DFT results

When V₅Ru₄Pt [No. 123] is calculated with DFT-r2SCAN, the magnetic polarization J is 0.081 T and the degree of spin polarisation at the Fermi energy is 28 %.
We ran DFT-r2SCAN on Ni₃Pt₇ [No. 12] and found that its magnetic polarization J is 0.40 T and its degree of spin polarisation at the Fermi energy is -30 %.
We ran r2SCAN+rVV10 on Na₂Bi₂PaSe₆ [No. 12] and found that its magnetic polarization J is 0.037 T.
We ran DFT-r2SCAN on CeAl₄ [No. 139] and found that its magnetic polarization J is 0.12 T and its degree of spin polarisation at the Fermi energy is 31 %.